DFT results

Calculations on CaHgF₄ (P4/nmm, no. 129) ((2+2) SL) with GLLB-SC (remark: doubtful) yield a hole mass (harmonic mean over directions) of 1.459 m_e. With DFT-r2SCAN, we obtain for La₂CdCuSi₂ (P6̄m2, no. 187) (remark: doubtful) a phonon-limited resistivity at 300 K of 198.8 μΩ cm. Calculations on MoB2 (P63/mmc) with DFT-r2SCAN yield a formation energy of -0.45 eV per atom. As measured, MoB2 (phase not stated) has a formation enthalpy of -23 kcal/mol, or -0.332 eV/atom (298 K). With DFT-PBEsol, we obtain for calcium metaplumbate (CaPbO₃) (C2/m, no. 12) (remark: doubtful) a static dielectric constant of 13.2. With r2SCAN+D3(BJ)-ATM, we obtain for CsP₃ (I4/mcm, no. 140) a lowest optical phonon at the zone centre (negative if imaginary) of 11.43 cm⁻¹, a mean electronic relative permittivity of 4.308 and a long-wavelength refractive index (mean over directions) of 2.076. With DFT-PBEsol, we obtain for Ga₆AsSb₅ (Pmm2, no. 25) an elastic Debye temperature of 258.3 K. With DFT-r2SCAN, we obtain for Ti2TaIn (P4/mmm) a formation energy of -0.18 eV per atom. Calculations on LiCa₄Al₃N₆ (Im3̄m, no. 229) with SevenNet-0 (machine-learned potential) yield a formation energy of -0.42 eV per atom.